Within OFR2, SnV$_3$ (P4/mmm) is found to have a density of states within about 0.4 eV of the Fermi level of 0.921 states/eV per atom.
A substitutional Zn impurity at the Ga site ($\mathrm{Zn_{Ga}}$) in Ga$_4$Pd$_3$Y (P4/mmm) (1 out of 16) was studied in DFT (r2SCAN), where its substitution energy equals 0.3 eV.
A neutral Si-site vacancy ($\mathrm{V_{Si}}$) (5-fold site) in Rh$_4$La$_2$MgSi$_3$ (P$\bar{4}$m2) (30-atom supercell, elemental reference states) was studied in DFT (PBEsol), where its defect formation energy equals 3.5 eV.
Within rVV10, a substitutional Cd impurity at the Au site ($\mathrm{Cd_{Au}}$) (next to 4 Au, 6 Pd and 2 Sc) in Au$_5$Pd$_5$Sc$_2$ (C2/m) (1 out of 15) is found to have a density of states within about 0.4 eV of the Fermi level of 0.332 states/eV per atom.
Within HSE12, CoFeBaP$_2$ (I$\bar{4}$m2) is found to have a density of states within about 0.4 eV of the Fermi level of 0.257 states/eV per atom.
Within hybrid DFT (HSE06), a neutral Ru antisite on the Mo site ($\mathrm{Ru_{Mo}}$) (site 2 of 2) in RuMo$_2$NbN$_4$ (P3m1) (32-atom host supercell) is found to have a density of states within about 0.4 eV of the Fermi level of 0.351 states/eV per atom.
ZnPdRhY (F$\bar{4}$3m) was studied in SevenNet-l3i5 (machine-learned potential), where its energy of formation equals -0.7 eV/atom.
A substitutional Ge impurity at the O site ($\mathrm{Ge_{O}}$) in delafossite silver gallate (R$\bar{3}$m) (1 out of 14) was studied in rSCAN, where its calculated widest gap near the Fermi level equals 0.634 eV and its calculated gap between filled and empty levels equals 0.000 eV. Experimentally, undoped AgGaO2 (α, R-3m) has a band gap of 2.4 eV.